First-principles data

At the DD-PBE0 on r2SCAN+rVV10 geometries level, RP Sr5Ti4O13 ((001) film clamped to the lattice of SrRuO3, space group Ccc2) (remark: not checked against measurements; its symmetry isn't settled) shows a theoretical VBM–CBM gap of 3.4 eV.

At the ωB97M-V//ωB97X-D3(BJ) level, gaseous GeHMe (name: hydrido(methyl)germanium) shows a Ge 4p contribution to the orbital from which the electron is removed in vertical ionisation of 51 %, a Ge 4s contribution to the orbital from which the electron is removed in vertical ionisation of 20 %, a C 2p contribution to the orbital from which the electron is removed in vertical ionisation of 13 %, a H 1s contribution to the orbital from which the electron is removed in vertical ionisation of 12 % and an RMS radius of the vertically ionized orbital of 1.7 angstrom.

According to r2SCAN on r2SCAN+rVV10 geometries, a C atom (bonded to 3 H and N; one of 2 alike) of intact adsorbed HNMe2 on Mo(110), with half a layer of O in threefold hollows (2×1) (coverage 0.89 per nm²) has a Bader charge on C in the ground state of 0.28 e, a Bader charge of C with the core hole (hole charge included) of -0.81 e and a Bader electrons gained by the adsorbate upon core-hole creation (overestimates the charge transfer) of 0.30.

At the r2SCAN ΔSCF level, an In atom (with a share of the trapped electrons; neighbours O at 2.20 and 2.35 Å; nearest metal Zn at 3.32 Å; 3.19 Å from the defect) at interstitial H (charge -1; as a hydroxyl; nearest metals Ga at 2.5 Å, Zn at 2.5 Å, Ga at 2.9 Å, Zn at 2.9 Å and Zn at 3.2 Å) in low-density a-InGaZnO4 (ρ = 4.75 g/cm³) (remark: not checked against measurements; a learned potential made the glass; metals trap two of the electrons, and in HSE06 such forms are almost never as stable as charge +1; includes a lasting rearrangement of the glass; without the cell's charged background, about 0.2 eV higher per unit of positive charge) shows a ΔE_B(In 3d) with respect to the pristine-film In average of -0.31 eV.

At the RPBE at r2SCAN's lattice level, carbon substituting for oxygen adjacent to carbon substituting for oxygen in monoclinic HfO2 (C1-symmetry pair on oxygen sites with coordination numbers 4 and 3, Q = 0 e) shows a C–C bond length at the defect of 1.394 angstrom.

According to binary-encounter-Bethe (BEB) theory on Hartree-Fock orbitals with an ωB97M-V threshold, gaseous Hf(EtCp)(NMe2) (name: (dimethylamido)(ethylcyclopentadienyl)hafnium) (remark: not checked against measurements; Hartree-Fock's electronic state may differ from DFT's; spin-contaminated) has a Maxwellian electron-impact ionization rate coefficient at T_e = 2 eV of 3.2e-15 m³/s, a Maxwellian electron-impact ionization rate coefficient at T_e = 3 eV of 1.4e-14 m³/s, a Maxwellian electron-impact ionization rate coefficient at T_e = 5 eV of 6e-14 m³/s and a Maxwellian electron-impact ionization rate coefficient at T_e = 10 eV of 2.4e-13 m³/s.

According to RPBE, the bcc W(110) / 6 atomic planes of rock-salt TiN(001) / bcc W(110) junction (listed from the bottom up, matched at 15:12:15 surface cells, strained by up to 2.2%, each crystal's close-packed rows turned from the last one's by 8° then 8°) (remark: the same calculation in r2SCAN missed its lab check; an idealized interface) has a W_adh (TiN/upper W) of 1.90 J/m2.

At the ωB97X-D3(BJ) level, the prereaction complex for the ligand exchange Nb(CH3)3Cl2(g) + AlCl3(g) → Nb(CH3)2Cl3(g) + Al(CH3)Cl2(g) (spin-zero state) shows an entropy with respect to the infinitely separated reactants (298 K, 1 bar) of -177.6 J/(mol K), a length of the additional Cl-Al bond between the two reactants of 2.24 angstrom, a Mayer bond index of the additional Cl–Al bond joining the two reactants of 0.69 and a Hirshfeld fragment charge (first reactant) of 0.21 e.

At the transition-state theory on optB88-vdW//r2SCAN+rVV10 level, the reaction [C5H6O2]H* + Hf(OtBu)4 → [C5H6O2]Hf(OtBu)3* + tBuOH (Hf(OtBu)4 = tetrakis(tert-butoxo)hafnium) at a full inhibitor layer of acetylacetone (enol) (bound by Hacac → C5H7O2* + ½ H2; 2.5 per nm²) on bare Ru(0001) (1.57 nm² cell, gas at 10 Pa) (remark: not checked against measurements; with estimated vibrations) shows an Arrhenius activation energy E_a with the adsorbed state as initial state, T = 250 °C of 0.80 eV, a log10 of the forward rate constant from the adsorbed state (s⁻¹) at 250 °C of 4.1, a log10 of the backward rate constant (s⁻¹) at 250 °C of 8.0, an E_A (Arrhenius) for volatile product desorption at 250 °C of 1.15 eV, a log10[k_des(product) (s⁻¹)] at 250 °C of 3.3 and a log10 of the reaction probability per surface collision at 250 °C of -8.2.

At the r2SCAN+rVV10 level, MoCl5 adsorbed on a full inhibitor layer of butylphosphonic acid (bound by BuPO3H2 + OH* → PC4H10O3* + H2O; 0.7 per nm²) on methylated amorphous SiO2 (a model of SiOCH), with 2.8 Si-CH3 and 1.4 OH per nm² (1.45 nm² cell) (remark: one patch of a glass that a learned potential made; the slab may have a lower form) shows a shortest distance from the molecule's Cl to an inhibitor's H of 2.16 angstrom, a shortest distance from the molecule's Mo to an inhibitor's O of 2.08 angstrom, a Mo height of the precursor above the pristine layer's top heavy atom of 1.6 angstrom and a net Bader charge of the adsorbed molecule of -0.14 e.

At the ωB97X-D3(BJ) level, the activated complex of the gas-phase reaction in which SiH4 silylates NbI5 to yield Nb(SiH3)I4 and HI (on the singlet potential energy surface) shows an imaginary frequency magnitude of 51 cm-1 and a Hirshfeld fragment charge (first reactant) of 0.10 e.

According to ωB97M(2) with measured sublimation enthalpies, the reaction Rh(hfac)(CO)2(g) + 4 O3(g) + 1/2 H2(g) → Rh(s) + CF3CHO(g) + CF2O(g) + 2 CO2(g) + 2 CO(g) + 4 O2(g) + HF(g) (hfac: hexafluoroacetylacetonate) (remark: the same calculation in ωB97M-V missed its lab check) has a Δ_rH(298 K) of -15.28 eV.

According to r2SCAN, A15 Nb3Si (Pm-3n) (r2SCAN structure) (remark: the lattice has imaginary phonons at 295 K in one or more functionals) has an average Fermi velocity of 3.10 ×10⁵ m/s.

At the transition-state theory on rev-vdW-DF2//r2SCAN+rVV10 level, the reaction Ru(C6H6)(chd) → Ru(chd)* + C6H6* (Ru(C6H6)(chd) = (benzene)(1,3-cyclohexadiene)ruthenium) at a full inhibitor layer of bis(dimethylamino)dimethylsilane (bound by SiMe2(NMe2)2 → SiC4H12N* + C2H6N*; 1.1 per nm²), less one molecule per cell, on clean TiN(100) (lateral cell area 1.78 nm², under 10 Pa of gas) (remark: not checked against measurements; a by-product's leaving isn't counted; from a constrained structure, not a true saddle; with estimated vibrations) shows a common logarithm of the net per-site reaction rate in s⁻¹ at 150 °C, competition from other reactions ignored of 1.3, a common logarithm of the net per-site reaction rate in s⁻¹ at 250 °C, competition from other reactions ignored of 0.9 and a common logarithm of the net per-site reaction rate in s⁻¹ at 350 °C, competition from other reactions ignored of -0.2.

According to RPBE//rev-vdW-DF2, the reaction CH3N(C)CH3* → N(CH3)2* + C* on Al/Rh-terminated RhAl(110) (remark: not checked against measurements) has a reaction energy E_rxn, non-interacting separate adsorbates of 1.91 eV.

At the LDA level, polar orthorhombic ZrO2 (space group 29) with cation-site Ga at 6.25% and compensating O vacancies on 1.56% of the O sublattice ((001) layer biaxially strained by +1%, one Zr30Ga2O63 quasirandom cell, no configurational averaging) (remark: not checked against measurements) shows a mean static dielectric constant at fixed strain of 28.8, a through-thickness static dielectric constant at fixed strain of 35.5, a one third of the trace of the optical dielectric tensor of 5.42, a low-frequency dielectric constant along [100], the long axis, at constant strain of 21.8, a κ along b (static, fixed strain) of 29.1 and a static relative permittivity ε_r along the polar c-axis at constant strain of 35.5.

According to binary-encounter-Bethe (BEB) theory on Hartree-Fock orbitals with an ωB97M-V threshold, gaseous Ti(SiH3)Cl3 (name: trichloro(silyl)titanium) (remark: not checked against measurements; Hartree-Fock's electronic state may differ from DFT's) has a maximum total ionisation cross section by electron impact of 16.1 Å² and an electron energy at which the ionization cross section peaks of 70 eV.

At the HSE06 at r2SCAN's lattice level, an arsenic substitutional adjacent to an interstitial oxygen atom in Si-I (charge +1, Cs symmetry, local vibrational mode: the highest of 2, an asymmetric Si-O-Si stretch) shows an ω_harm (64-site cell, 1 k-point) of 1148 cm-1.

According to PBEsol, phosphorus substituting for cobalt in CaF2-type CoSi2 (remark: not checked against measurements) has a formation energy change ΔE_form for a -1.5% hydrostatic change in cell volume of 122 meV, a formation energy change ΔE_form for a +1.5% hydrostatic change in cell volume of -122 meV, a change in defect formation energy at -2% biaxial strain in the (001) plane of 156 meV, a change in defect formation energy at +2% biaxial strain in the (001) plane of -117 meV, a ΔE^f (σ ∥ [100], ε = -1%) of 21 meV and a ΔE^f (σ ∥ [100], ε = +1%) of -17 meV.

At the r2SCAN level, an interstitial carbon atom in BN (F-43m) (lowest-energy state along the hop path) (remark: not checked against measurements) shows a minimum principal component of the elastic dipole tensor, charge state +2, Fermi level at the valence band maximum (positive for expansion) of 14.2 eV, an intermediate principal value of the elastic dipole tensor (positive = expansive) for charge state +2, Fermi level at the VBM of 22.4 eV and a largest eigenvalue of the defect force-dipole tensor at charge +2, with the Fermi level at the valence band edge (positive when the defect expands the lattice) of 45.7 eV.

According to scalar-relativistic PBE0, the isolated neutral Ge–Se diatomic system (ΔE = E_pair − ΣE_atom, lowest electronic state identified) (remark: not checked against measurements) has an interaction potential at an internuclear distance of 0.25 Å of 11005.3 eV, an interaction potential at an internuclear distance of 0.3 Å of 7170.6 eV, an interaction potential at an internuclear distance of 0.35 Å of 4751.7 eV, an interaction potential at an internuclear distance of 0.4 Å of 3303.3 eV, an interaction potential at an internuclear distance of 0.45 Å of 2370.8 eV and an interaction potential at an internuclear distance of 0.5 Å of 1723.1 eV.

At the transition-state theory on r2SCAN+rVV10 level, Mo(CO)6 adsorbed on a full inhibitor layer of benzenethiol (bound by PhSH + NH2* → C6H5S* + NH3; 3.4 per nm²) on amorphous Si3N4 with 4.3 NH2 and 4.3 NH per nm² (1.16 nm² cell, gas at 10 Pa) (remark: not checked against measurements; one patch of a glass that a learned potential made; the slab has a lower form; with estimated vibrations) shows a log10 of the equilibrium site occupancy (fraction of sites) by the intact molecule at 250 °C, neglecting reactions of -8.8.

At the r2SCAN-D4//ωB97X-D3(BJ) level, the process e⁻ + B(NH3) → B⁻ + NH3 (DEA, gas phase) (remark: not checked against measurements; the neutral has a lower form) shows a thermodynamic threshold (T = 0 K) of 0.17 eV.

At the r2SCAN+rVV10//rev-vdW-DF2 level, the H-transfer step from adsorbed CH2CHO to the Cu(111) surface, CH2CHO* → CH2CO* + H* (remark: the same calculation in rev-vdW-DF2 missed its lab check) shows an E_TS − E_IS, with the adsorbed reactant as initial state of 1.26 eV.

At the r2SCAN+rVV10 level, a single Cu adatom on a single pseudomorphic layer of Mo on Ta(110) (remark: this method missed its lab check on metal adatoms; the added element's arrangement is assumed) shows an energy of adsorption from the free atom (negative for stable adsorption) of -3.607 eV.

At the rev-vdW-DF2 level, the reaction SiCl2CH3* → SiClCH3* + Cl* on Si-terminated C49-TiSi2(021) (axes a < c < b) (remark: this method missed its lab check; the saddle is mainly another motion than the bond's breaking) shows an E_TS − E_IS, with the adsorbed reactant as initial state of 0.48 eV.

According to LDA on r2SCAN+rVV10 geometries, H in place of O at the 180° domain wall on (010) in polar orthorhombic (Pca21) Hf0.5Zr0.5O2 (with the tetragonal pattern reversed and the polar layers in register, which is locally Pbca, cations ordered in planes that alternate along c, charge +1, defect at (0.25, 0.25, 0.25) of the non-polar parent's cell, 4-fold O site, one defect per 53 Å² of wall, wall moving with oxygen crossing the cation plane) (remark: not checked against measurements) has an activation energy for motion of an equal area of pristine domain wall of 0.766 eV.

At the r2SCAN level, wurtzite ZnO doped with 25% Cd on the cation sites ((0001) film, +2% biaxial strain, one Zn36Cd12O48 SQS, single-domain) (remark: not checked against measurements) shows an elastic stiffness coefficient c11 (Voigt notation) of 182 GPa, an elastic stiffness coefficient c12 (Voigt notation) of 113 GPa, an elastic stiffness coefficient c13 (Voigt notation) of 101 GPa, an elastic stiffness coefficient c33 (Voigt notation) of 147 GPa and an elastic stiffness coefficient c44 (Voigt notation) of 36 GPa.

According to ωB97M-V/SMD//B3LYP-D4 with no outer waters, the aqueous ligand substitution [CoF3(H2O)3] + F⁻ → [CoF4(H2O)2]⁻ + H2O (remark: this method missed its lab check; the method's mean absolute error on like measurements is 8.1 log units) has a log K for binding at 25 °C of 12.7 and a standard-state reaction Gibbs free energy (25 °C) of -72.6 kJ/mol.

At the r2SCAN ΔSCF on HSE06 geometries level, an N atom (bonded to 2 Si at 1.72 Å and 1 Ga at 1.89 Å; 4.9 Å from the defect's centre; 1.1 Å into the amorphous Si3N4 from the interface at the metal face (0001) of Al0.25Ga0.75N) at interstitial H (charge -1; 4.9 Å into the amorphous Si3N4 from the interface at the metal face (0001) of Al0.25Ga0.75N) in a stack of Si3N4/Al0.25Ga0.75N (polar faces) (remark: atoms' shifts narrowly missed their lab check; one small model of the interface; includes this model's interface dipole) shows an E_B(N 1s) − ⟨E_B⟩(N 1s inside defect-free Al0.25Ga0.75N) of -0.76 eV.

According to rev-vdW-DF2, SiI3N(CH3)2 adsorbed on Si-terminated hexagonal MoSi2(10-11) has a ΔE_ZPE,ads of 0.02 eV, a sum of net atomic Bader charges over the adsorbate of 0.04 e, a ΔΦ (after minus before adsorption) at one adsorbate per 1.07 nm² of -0.35 eV and a highest harmonic vibrational frequency of the adsorbate of 3027 cm-1.

According to HSE06, an O vacancy with added 2 H near the interface of amorphous Al2O3 on β-Ga2O3(-201) (1.1 Å deep in a-Al2O3, measured from interface 1) (remark: one site in one model; includes a wider rearrangement of the stack; not checked against measurements) has a binding energy (positive if bound) relative to 2 separate atoms of interstitial H 5.3 Å into the amorphous Al2O3 (Fermi level at the CBM of β-Ga2O3) of -0.27 eV.